rev-vdW-DF2 run on elementary step CHCHCCHO* + O* → CHCHCCO* + OH* on Ru(10-15) (remark: this method missed its lab check) finished: activation barrier from the separately adsorbed reactants = 1.85 eV
rev-vdW-DF2 run on reaction Ni(tmeda)Cl* + Al(CH3)3Cl* → Ni(tmeda)(CH3)Cl* + Al(CH3)2Cl* on Al/Ni-terminated NiAl(110), tmeda: tetramethylethylenediamine (remark: this method missed its lab check; the barrier may be far too high, as the path may not begin at the reactant's lowest pose; only an estimate, as no saddle converged; further bonds break past the saddle) finished: activation barrier from the separately adsorbed reactants = 2.56 eV
optB88-vdW//rev-vdW-DF2 run on surface reaction Si2H6* + Br* → SiH3SiH2* + HBr* on the Si-terminated Mo3Si(110) surface (remark: the same calculation in rev-vdW-DF2 missed its lab check; an adsorbate has partly split) finished: activation barrier from the separately adsorbed reactants = 0.98 eV
optB88-vdW//rev-vdW-DF2 run on reaction MoO2(acac)2* + O* → MoO2(acac)* + CH3C(O)2CHC(CH3)O* on Mo(321), acac: acetylacetonate (remark: the same calculation in rev-vdW-DF2 missed its lab check; the barrier may be far too high, as the path may not begin at the reactant's lowest pose; only an estimate, as no saddle converged) finished: activation barrier from the separately adsorbed reactants = 2.02 eV
rev-vdW-DF2 run on the reaction H2O* + Cl* → HCl* + OH* on Ni(111) (remark: this method missed its lab check) finished: activation barrier from the separately adsorbed reactants = 1.31 eV
r2SCAN+rVV10//rev-vdW-DF2 run on surface reaction IrF* + H* = Ir* + HF* on the (211) facet of Ir (remark: the same calculation in rev-vdW-DF2 missed its lab check; the saddle is only one stage's, and another may be higher; DFT didn't follow the whole path) finished: activation barrier from the separately adsorbed reactants = 1.42 eV
optB88-vdW//rev-vdW-DF2 run on surface step BH3* + Cl* → BH2* + HCl* on an Rh(111) slab carrying 4.0 preadsorbed Cl atoms per nm², lateral cell area: 1.01 nm² (remark: the same calculation in rev-vdW-DF2 missed its lab check on clean surfaces' barriers; only an estimate, as no saddle converged; the top lies below the separated reactants or products) finished: activation barrier from the separately adsorbed reactants = 0.91 eV
optB88-vdW//rev-vdW-DF2 run on Al-terminated γ-TiAl(110) surface reaction TiBr4* + Al(N(CH3)2)2* → TiBr3* + Al(N(CH3)2)2Br* (remark: the same calculation in rev-vdW-DF2 missed its lab check; the program warned about an electronic state; close to its periodic image, so may depend on the cell's size; a lower minimum lies just before the saddle) finished: activation barrier from the separately adsorbed reactants = 0.23 eV
r2SCAN+rVV10//rev-vdW-DF2 run on reaction 2 NH* → NH2* + N* on N-terminated ε-TaN(10-11) (remark: the same calculation in rev-vdW-DF2 missed its lab check; a much lower path may exist) finished: activation barrier from the separately adsorbed reactants = 2.05 eV
optB88-vdW//rev-vdW-DF2 run on surface reaction Al(C2H5)3Cl(ads) + TiCl3(ads) → Al(C2H5)2Cl(ads) + Ti(C2H5)Cl3(ads) on Al-terminated Al3Ti(110) (remark: the same calculation in rev-vdW-DF2 missed its lab check) finished: activation barrier from the separately adsorbed reactants = 0.32 eV
rev-vdW-DF2 run on elementary step CH2CHO* + O* → CHCHO* + OH* on W(110) (remark: this method missed its lab check) finished: activation barrier from the separately adsorbed reactants = 1.34 eV
optB88-vdW//rev-vdW-DF2 run on reaction NH3* + O* → NH2* + OH* on the Al/Co-terminated CoAl(110) surface (remark: the same calculation in rev-vdW-DF2 missed its lab check; a lower minimum lies just before the saddle) finished: activation barrier from the separately adsorbed reactants = 0.94 eV
RPBE//rev-vdW-DF2 run on the reaction SiH4* + F* → SiH3* + HF* on Si-terminated hexagonal MoSi2(10-11) finished: activation barrier from the separately adsorbed reactants = 1.75 eV
RPBE//rev-vdW-DF2 run on elementary step H2O* + Cl* → HCl* + OH* on Cu(111) finished: activation barrier from the separately adsorbed reactants = 1.11 eV
r2SCAN+rVV10//rev-vdW-DF2 run on reaction Sc(Me-amd)* + H* → Sc* + HMe-amd* on Al/Sc-terminated Al3Sc(111), HMe-amd: N,N'-dimethylacetamidine, Me-amd: N,N'-dimethylacetamidinate (remark: the same calculation in rev-vdW-DF2 missed its lab check; the saddle is only one stage's, and another may be higher; the barrier may be too low, as DFT didn't follow the whole path; DFT didn't follow the whole path) finished: activation barrier from the separately adsorbed reactants = 2.63 eV
r2SCAN+rVV10//rev-vdW-DF2 run on elementary step NH3(ads) + F(ads) → NH2(ads) + HF(ads) on θ-CuAl2(001) with Al termination (remark: the same calculation in rev-vdW-DF2 missed its lab check) finished: activation barrier from the separately adsorbed reactants = 1.52 eV